First-principles data

Task: estimate the DFT (PBE) result for α-CdSO4 in Pmn21.
Answer: lowest zone-centre optic mode frequency (negative when imaginary) 62.44 cm-1

Q: What does PET-OMat-S (machine-learned potential) give for α-zirconium in P63/mmc (+3% equibiaxial strain in (10-10), other strain components zero)?
A: The lowest zone-centre optic mode frequency (negative when imaginary) is 59.07 cm-1.

Task: estimate the DFT (PBEsol) result for an ultrathin sheet of RuNiCl6 (+1% equibiaxial in-plane strain).
Answer: lowest zone-centre optic mode frequency (negative when imaginary) 115.0 cm-1

Q: What does TPSS give for rutile GeO2 in P42/mnm?
A: The lowest zone-centre optic mode frequency (negative when imaginary) is 140.9 cm-1.

Q: What does MACE-MPA-0+D3(BJ) (machine-learned potential) give for AlGaP2Se8 in C2?
A: The lowest zone-centre optic mode frequency (negative when imaginary) is 31.89 cm-1.

Task: estimate the Tersoff (force field) result for hexagonal-diamond Ge in P63/mmc (+1% uniaxial strain along [11-20], other dimensions held).
Answer: lowest zone-centre optic mode frequency (negative when imaginary) 109.7 cm-1

Q: What does PET-MAD-S 1.6+D3(BJ) (machine-learned potential) give for Li2CuSb in F-43m (-1% biaxial strain in the (001) plane)?
A: The lowest zone-centre optic mode frequency (negative when imaginary) is 138.4 cm-1.

Q: What does r2SCAN meta-GGA give for KZnP in P63/mmc (+2% equibiaxial strain in (0001), other strain components zero)?
A: The lowest zone-centre optic mode frequency (negative when imaginary) is 58.69 cm-1.

Q: What does PET-MAD-S 1.6 (machine-learned potential) give for rock-salt SiC in Fm-3m (+3% biaxial strain in the (001) plane)?
A: The lowest zone-centre optic mode frequency (negative when imaginary) is 180.2 cm-1.

Task: estimate the optB88-vdW result for CuAu-type copper indium selenide (+3% [001] uniaxial strain, lateral dimensions fixed).
Answer: lowest zone-centre optic mode frequency (negative when imaginary) 51.44 cm-1

Q: What does SevenNet-l3i5 (machine-learned potential) give for Sc2YAl3O9 in Cmmm?
A: The lowest zone-centre optic mode frequency (negative when imaginary) is -285.8 cm-1.

Q: What does PET-OMat-S (machine-learned potential) give for Mg3ZnO4 in Pm-3m (+2% biaxial strain in the (001) plane)?
A: The lowest zone-centre optic mode frequency (negative when imaginary) is 159.3 cm-1.

Q: What does DFT (PBEsol) give for ThC12 in Fm-3m?
A: The lowest zone-centre optic mode frequency (negative when imaginary) is -679.4 cm-1.

Task: estimate the vdW-DF result for Ge3C in P-4m2.
Answer: lowest zone-centre optic mode frequency (negative when imaginary) 118.0 cm-1

Q: What does PBE+D3(BJ) give for zinc-blende gallium monoarsenide in F-43m (+1.6% strain applied along the [110] axis)?
A: The lowest zone-centre optic mode frequency (negative when imaginary) is 263.4 cm-1.

Task: estimate the DFT-LDA result for hcp Co in P63/mmc.
Answer: lowest zone-centre optic mode frequency (negative when imaginary) 184.2 cm-1